Simulation summary

Compound, Symmetry, Case, Theory, Result
FeP (iron(III) phosphide), "Pnma, no. 62", in the unit cell of FeAs, GGA-PBEsol, mean distance to the closest neighbouring atom 2.284 angstrom; mean P-site bond distance (CN = 6) 2.381 angstrom
Y2TaNbO8, C2, "-2.25% biaxial strain in the (100) plane, other dimensions held", GGA-PBEsol, mean distance to the closest neighbouring atom 1.949 angstrom; smallest first-neighbour distance of oxygen 1.843 angstrom; largest O–ligand distance in the first coordination shell 1.936 angstrom
ordered Co2Hf0.5Zr0.5Si2, "Cmmm, no. 65", "ε = +3% along [010], all other strain components zero", GGA-PBE, mean distance to the closest neighbouring atom 2.390 angstrom; smallest first-neighbour distance of zirconium 2.901 angstrom; largest Zr–ligand distance in the first coordination shell 3.106 angstrom
Hf3ZrC2N2, I4/mmm, "-2.25% biaxial strain in the (001) plane, other dimensions held", r²SCAN, mean distance to the closest neighbouring atom 2.245 angstrom; smallest first-neighbour distance of carbon 2.245 angstrom; largest C–ligand distance in the first coordination shell 2.319 angstrom